[r2SCAN] MnCd4S5 in P3m1: net magnetic moment μ = 0.50 μB/atom
[LAK] WVO4 in I-4m2: net magnetic moment μ = 0.46 μB/atom
[PBEsol] Co2PtNi in R3m: net magnetic moment μ = 1.06 μB/atom
[LDA] RuCo2 in Amm2 (remark: doubtful): net magnetic moment μ = 0.46 μB/atom
[PBE] W3Mn2C in R32: net magnetic moment μ = 0.17 μB/atom
[SCAN] MgMnTe2 in P-3m1 (remark: not the ground state): net magnetic moment μ = 1.25 μB/atom
[AM05] Co2HgCd in Fm-3m (remark: not the ground state): net magnetic moment μ = 0.00 μB/atom
[HSEsol] CrAsS4, two-dimensional structure (remark: not the ground state): net magnetic moment μ = 0.50 μB/atom
[revPBE] Cr5P4I4 in P3m1: net magnetic moment μ = 0.97 μB/atom
[r2SCAN] CaYMn2O6 in Pmn2_1: net magnetic moment μ = 0.70 μB/atom
[rSCAN] Co2NiAl in I4/mmm: net magnetic moment μ = 0.91 μB/atom
[PBE] Mn6NiGe4 in R-3m: net magnetic moment μ = 1.30 μB/atom